Simulation summary

cubic iridium (Fm-3m), foreign Co atom on the (111) crystal face, unreconstructed, with the B step (close-packed, with a triangular microfacet), on the vicinal (332) surface with terraces 12.5 Å wide, one Co per 8.1 Å of step, relative to Co in place of a top-layer Ir atom in the terrace's middle | PBEsol (remark: not checked against measurements) | relative energy of the solute on a step-edge Ir lattice site -0.34 eV | site energy for substitution of a top-layer Ir atom at the foot of the step 0.17 eV | E_site (solute adatom attached to the step, μ_Ir = E_bulk per atom) 0.12 eV | site energy as a terrace adatom (extra Ir atom referenced to the bulk) 0.83 eV
cubic gallium(III) arsenide (F-43m), O substituting for As at the (110) antiphase boundary, after sliding sideways from the ideal structure, charge +1, relative to its site in the bulk | HSE06 on r2SCAN geometries (VASP) (remark: not checked against measurements; the reference site may not be converged; the charge may not stay on the guest) | site energy ΔE with a coordination shell of 1 As and 3 Ga, 1.1 Å from the central plane of the planar defect 0.371 eV | site energy at 3.0 Å from the fault center with 4 Ga neighbors -0.233 eV
cubic gallium(III) phosphide (F-43m), interstitial lithium at a coherent (111) twin boundary, a rotation twin, charge +1, relative to its lowest site in the bulk on the polar fault's lower-energy side | r2SCAN (VASP) (remark: not checked against measurements; a relaxation didn't converge; uncertain by about 0.005 eV from the potential step across the fault) | site energy at 6.7 Å from the fault center toward the anion face, next to 4 Ga and 6 P 0.233 eV | site energy at 9.1 Å from the fault center toward the anion face, next to 4 P 0.000 eV | relative energy of the site coordinated by 4 Ga and 6 P atoms, 9.1 Å from the fault centre towards the cation-terminated face 0.236 eV
cubic carbon (Fd-3m), Cu interstitial at the (111) intrinsic stacking fault, charge +1, relative to its lowest site in the bulk | HSE06 on r2SCAN geometries (VASP) (remark: not checked against measurements) | site energy at 1.1 Å from the fault center with 6 C neighbors -1.340 eV
cubic copper (Fm-3m), foreign Mg atom on the (100) crystal face, unreconstructed, with the step along [011], on the vicinal (9 -1 1) surface with terraces 11.4 Å wide, one Mg per 7.6 Å of step, relative to Mg in place of a top-layer Cu atom in the terrace's middle | RPBE on rescaled PBEsol geometries (remark: not checked against measurements) | relative energy of the solute on a step-edge Cu lattice site 0.07 eV | site energy for substitution of a top-layer Cu atom at the foot of the step 0.17 eV | E_site (solute adatom attached to the step, μ_Cu = E_bulk per atom) 0.18 eV | site energy as a terrace adatom (extra Cu atom referenced to the bulk) 0.65 eV